First-principles data

HISS+SOC gives La4PtSeS2 (Imma) (Imma order with 46% unlike pairs) (remark: doubtful: it includes the strain energy of another functional's geometry) an energy relative to the P2/m order of 0.534 meV/atom.